| Crystal | System | Functional | Remark | Result |
|---|---|---|---|---|
| out-diffusion of oxygen at the (111) face of rhodium | initial state: most stable site 2.15–4.3 Å deep, final state: most stable subsurface site down to 2.15 Å, moving atom: the most weakly adsorbed of 6 O per cell (10.6 nm⁻²), others remain adsorbed | rev-vdW-DF2 | not checked against measurements | zero-point-exclusive overall barrier height 1.53 eV; ZPE correction to the activation energy -0.02 eV; preexponential factor A at 300 °C 8.1e+12 s⁻¹ |
| Mo adatom on a free-standing 1T-ZrS2 monolayer with a nearest-neighbour S divacancy across the layer, one vacancy in the top and one in the bottom face | - | rev-vdW-DF2 on r2SCAN+rVV10 geometries | the same calculation in r2SCAN+rVV10 missed its lab check; includes a lasting relaxation of the sheet; the empty opening is metastable | Eb at the lowest-energy site, relative to the free atom (positive = bound) 4.66 eV; energy at the most stable site relative to an adatom on the pristine sheet -0.04 eV |
| native oxide of tungsten, modeled as amorphous WO3 with 4.1 OH per nm² | bis(ethylcyclopentadienyl)ruthenium adsorbed on a full inhibitor layer of (dimethylamino)trimethylsilane (bound by SiMe3(NMe2) + H* → SiC3H9* + C2H7N; 2.7 per nm²), less one molecule per cell,, A = 1.46 nm², P = 10 Pa | transition-state theory on rev-vdW-DF2//r2SCAN+rVV10 | not checked against measurements; one patch of a glass that a learned potential made; with estimated vibrations | log10 of the equilibrium fractional coverage of the molecular (non-dissociated) precursor state at 250 °C, ignoring its reactions -7.5 |
| CH3C(CH3)N(ads) → CH3C(CH2)N(ads) + H(ads) on ε-TaN(10-11) (N termination) | - | harmonic transition-state theory on optB88-vdW//rev-vdW-DF2 | the same calculation in rev-vdW-DF2 missed its lab check on barriers | log10 k_fwd (s⁻¹) at 200 °C 6.1; log10 k_fwd (s⁻¹) at 300 °C 7.3; log10 k_fwd (s⁻¹) at 400 °C 8.1; base-10 logarithm of the per-site reverse rate constant in s⁻¹ at 300 °C and unit coverages -1.9 |
| Ru(0001) (clean surface) | methoxo(methyl)bis(methylcyclopentadienyl)hafnium adsorbed on a full inhibitor layer of trimethoxy(propyl)silane (bound by Si(nPr)(OMe)3 → SiC6H15O3* + ½ H2; 1.9 per nm²), less one molecule per cell,, cell footprint 1.57 nm² | r2SCAN+rVV10 | - | nearest-neighbour distance from the molecule's C to surface Ru 2.25 Å; height of the precursor's Hf relative to the undisturbed layer's topmost non-H atom -0.8 Å; Bader charge of the adsorbate -0.22 e |
| CH2F2 adsorption complex on clean Ir(111) | undissociated, 0.98 molecules/nm² | rev-vdW-DF2 | the same calculation in r2SCAN+rVV10 missed its lab check | E_slab+ads − E_slab − E_ads,free -0.21 eV |
| the gas-phase dissociative electron attachment e⁻ + ZrCpCl → ZrCp⁻ + Cl | - | r2SCAN-D4//ωB97X-D3(BJ) | not checked against measurements | reaction threshold energy from thermochemistry at 0 K 4.90 eV |
| glassy GaF3 | reaction Ga(acac)2* + F* + Sn(acac)2(g) → Ga(acac)3* + SnF(acac)(g) at a top Ga atom (originally bonded to 5 F), simulation cell with a 1.39 nm² cross-section parallel to the surface | ωB97M-V//r2SCAN+rVV10 | not checked against measurements; a state may be metastable; crowded by its periodic images; one site of one small amorphous model | ΔE of ligand uptake -0.13 eV |
| bare NiSi(010), in the setting Pnma, whose b is the shortest axis | C atom (bonded to O and Co, and to Ni of the surface) of intact adsorbed Co(CO)3(NO), coverage 0.89 per nm² | r2SCAN ΔSCF on r2SCAN+rVV10 geometries | its lab check passed, but had no case like this; the thin slab distorts; the surface is metastable, as it has a lower form; partly dissociated, with a bond stretched by over 18%; a bond of the surface opens | EB(C 1s) (EF = 0, calibrated to one experimental line) 285.90 eV |
| 2H-tungsten(IV) selenide | substitutional nitrogen on the selenium site neighboring a vacant selenium site (NSe–VSe), 2H polytype, at the measured lattice, charge +1, atom: W with 1 N at 1.95 Å and 4 Se at 2.50 to 2.51 Å, 1.9 Å from the defect | r2SCAN ΔSCF | such values missed their lab check, which had only other elements; less sure, as charge may have moved towards the hole | binding-energy shift of the W 4f photoemission peak from its position in the defect-free material 0.67 eV; final-state term of the W 4f CLS (referenced to the defect-free bulk) -0.06 eV |
| Ir_2 cluster on the clean RuAl(110) surface | unreacted on the surface | RPBE | the same calculation in r2SCAN+rVV10 missed its lab check | energy of the heaped or upright form less the flat-lying form 2.79 eV |
| solution-phase equilibrium C2H7NO + [Cu(H2O)6]²⁺ ⇌ [Cu(C2H7NO)(H2O)4]²⁺ + 2 H2O (solvent: water) | ligand, in any protonation state: ethanolamine | PBE0-D3(BJ)/SMD//B3LYP-D4 with 12 explicit outer waters | the same calculation in ωB97M-V/SMD missed its lab check; the method's mean absolute error on like measurements is 2.2 log units | log₁₀ K_bind (25 °C) 8.8 |
| oxidation by H2O2 in water of the Ge–Si bond in SiGe under native oxide (modeled as a Ge(OSiH3)2(SiH3)-SiH3 cluster) | explicit solvation by 3 extra H2O, etchant conc. 1 M, nonconcerted oxidation, alternate mechanism to the lowest found | r2SCAN-D4/SMD//B3LYP-D4 | this method missed its lab check; ωB97M-V's barriers for Ge and SiGe are far above those from measured etch rates | Gibbs free energy barrier at 25 °C (largest rise from the reactants or any preceding minimum) 67.5 kJ/mol |
| gas-phase dissociative ionization e⁻ + TeMeCl → TeMe + Cl⁺ + 2 e⁻ | - | CCSD(T)//ωB97X-D3(BJ) | not checked against measurements | reaction threshold energy from thermochemistry at 0 K 15.48 eV |
| SiO2 glass of ordinary density modelled by the bond-switching method | reaction Si-O + HF → Si-F + H-O of one molecule with one Si-O bond, at a typical Si–O–Si linkage of 141°, breaking bond 1.61 Å, target Si bonded to 4 O, leaving O to 2 Si | r2SCAN on r2SCAN+rVV10 geometries | barely checked against measurements; the glass is a bond-switching model; probably about 0.2 eV too low, to judge by coupled cluster on molecules; the highest of 2 saddles | relative TS energy ΔETS (w.r.t. the gas-phase reactant and guest-free glass) 1.31 eV; energy barrier relative to the most stable pre-reaction complex at the bond 1.51 eV |
| InP (F-43m) with O replacing 1.56% of the P atoms (3.1×10²⁰ cm⁻³) | periodic doping, neutral charge state, lattice vectors held at pristine r2SCAN+rVV10 values, SOC off | DFT (r2SCAN) | not checked against measurements; its carriers are neither clearly free nor bound | v_doped/v_undoped (conduction band velocity, supercell folding corrected, at the filling level for one electron per dopant) 0.69; conduction-band spectral weight after unfolding, at the energy one electron per impurity atom would reach 79 %; contribution of oxygen orbitals to the conduction band at the hypothetical Fermi surface for one electron per dopant 1.5 %; contribution of the replaced host atom to the conduction band before doping, at the Fermi level for one electron per dopant 0.6 % |